| Compound | Symmetry | Method | Largest atomic moment [μB] | Magnetisation [T] | Lead of parallel spins over the best other order [meV per magnetic atom] |
|---|---|---|---|---|---|
| BaLaZnRuO6 | P1 | r²SCAN | 1.53 | 0.00 | -22 |